Simulation summary

According to scalar-relativistic r2SCAN, an isolated neutral Sc–Lu atom pair (state: lowest found, ratio: interaction energy / unscreened nuclear repulsion energy) (remark: not checked against measurements) has an interatomic screening function at 0.7 Å separation of 0.0195, an interatomic screening function at 0.8 Å separation of 0.0132, an interatomic screening function at 0.9 Å separation of 0.00893, an interatomic screening function at 1 Å separation of 0.00614, an interatomic screening function at 1.1 Å separation of 0.00429 and an interatomic screening function at 1.2 Å separation of 0.00301. According to harmonic transition-state theory on optB88-vdW//rev-vdW-DF2, the reaction Rh(hfac)* → Rh(CF3C(O)CC(CF3)O)* + H* on Rh(211) (hfac: hexafluoroacetylacetonate) (remark: the same calculation in rev-vdW-DF2 missed its lab check on barriers) has a log10 of the forward rate constant in s⁻¹ at 200 °C of 2.3, a log10 of the forward rate constant in s⁻¹ at 300 °C of 4.2, a log10 of the forward rate constant in s⁻¹ at 400 °C of 5.5 and a log10(k$_{rev}$/s⁻¹) at 300 °C, per site at unit coverages of 3.2. According to ωB97M-V//r2SCAN+rVV10, the etch step (*O)3Si(OH) + HF(g) + H2O(g) → (*O)3SiF + H2O(g) + H2O(g) (HF replacing OH, with H2O as the proton's relay) on amorphous SiO$_{2}$ surface with an OH density of 4.1 nm⁻² (four-coordinate silicon site, initial bond distances to oxygen 1.60, 1.63, 1.64 and 1.64 Å, 1.45 nm² cell) (remark: r2SCAN+rVV10 missed its lab check on barriers; one patch of a glass that a learned potential made; one site of one small amorphous model; the surface is metastable, as it has a lower form) has a ΔE‡ relative to the adsorbed state of 0.76 eV, an apparent activation barrier relative to the separated reactants of -0.47 eV, a reverse activation barrier relative to the adsorbed products of 0.75 eV and a maximum energy climb along the path through desorption, from any state to a later one of 0.90 eV. At the RPBE//r2SCAN+rVV10 level, the reaction O-H* + RuCpEt(CO)2 → O-RuEt(CO)2* + CpH (RuCpEt(CO)2 = dicarbonyl(cyclopentadienyl)(ethyl)ruthenium) on TiN(111) covered by a complete O layer continuing the N sublattice, with H on one third of the O atoms (surface cell area 0.93 nm²) (remark: not checked against measurements) shows a reaction energy including product desorption, relative to the separated reactants of 0.69 eV. According to r2SCAN+rVV10, a free-standing (010) film of 7 cation layers cut from polar orthorhombic (Pca21) ZrO2 (polar axis c, bare) (remark: the same calculation in HSE06 missed its lab check; the k-mesh can miss a band edge) has an ionization energy (IE) from the bulk VBM to the higher of the two faces' vacuum levels of 7.69 eV and an ionisation potential from the bulk valence band maximum at the lower-vacuum-level face of 7.57 eV. According to r2SCAN meta-GGA, an In atom (bonded to 6 O; to 5 O without the defect; 3.74 Å from the defect) at interstitial H (charge +1; as a hydroxyl; nearest metals In at 2.5 Å, In at 2.6 Å, In at 2.7 Å, In at 2.7 Å and In at 2.7 Å) in amorphous In2O3 (remark: not checked against measurements; a learned potential made the glass; without the cell's charged background, about 0.2 eV higher per unit of positive charge; with the core hole its sign may differ) has an In 1s binding energy shift in the initial-state approximation, relative to the In mean in the pristine film of 0.11 eV and an initial-state contribution to the In 1s binding energy shift, referenced to the same atom with no defect present of 0.03 eV. At the rev-vdW-DF2 level, an adlayer of MeCp on Si-terminated ZrSi2(021) (axes c < a < b) (supercell area of 0.92 nm²) shows a work function for an areal density of 4.4 adsorbates per nm² of 3.80 eV, an average net Bader charge on each adsorbate at 4.4 nm^-2 of -0.62 e, a work function for an areal density of 5.5 adsorbates per nm² of 3.66 eV and an average net Bader charge on each adsorbate at 5.5 nm^-2 of -0.63 e. According to BEEF-vdW on rescaled rev-vdW-DF2 geometries, subsurface H migration toward the (111) surface of Cu (least tightly bound of 8 adsorbed H per cell (15.8 per nm²), returning to its most stable surface site from its most stable site up to 2.15 Å below, with the others kept on the surface) (remark: not checked against measurements; metastable, as a structure with another adatom moved lies lower) has an overall activation barrier E$_{a}$ (not ZPE-corrected) of 0.08 eV. According to r2SCAN+rVV10, a cluster of 5 W atoms on the clean β-Si$_{3}$N$_{4}$(0001) surface (without surface reaction) (remark: this method missed its lab check; an atom lies within the surface; the surface is metastable, as it has a lower form; the flat form isn't level) has an energy of the heaped or upright form less the flat-lying form of 0.73 eV. According to RPBE, the Σ5 (210)[001] symmetric tilt CSL boundary in L1₂ Al$_{3}$Sc with Sc substituted by W (one impurity atom per 1.12 nm²) (remark: not checked against measurements) has an impurity segregation energy at the most favourable site with respect to a substitutional lattice site in bulk Al$_{3}$Sc (negative = exothermic) of -0.40 eV. According to DFT (PBEsol), Be$_{2}$Zr (P6/mmm, No. 191) (DFT-r2SCAN optimised crystal structure) (remark: the lattice has imaginary phonons at 295 K in one or more functionals) has an average carrier speed at the Fermi level of 4.34 ×10⁵ m/s. According to HISS + transition-state theory with a kT/h prefactor, O vacancy close to the Si(001)/SiO$_{2}$ interface (0.0 Å into the Si from interface 1, total charge 0, reaction: Si-Si + H2O → Si-OH + H-Si) (remark: one path at one site in one model; the bonds that change differ from those named; may include a change elsewhere in the stack; not checked against measurements) has a log10 of the zero-point-energy-corrected forward reaction frequency in Hz (s⁻¹) at 125 °C of -13.9, a log10 of the zero-point-energy-corrected forward reaction frequency in Hz (s⁻¹) at 400 °C of -2.7, a log10 of the backward rate constant in s⁻¹, including ZPE correction, at 125 °C of -18.2 and a log10 of the backward rate constant in s⁻¹, including ZPE correction, at 400 °C of -5.2.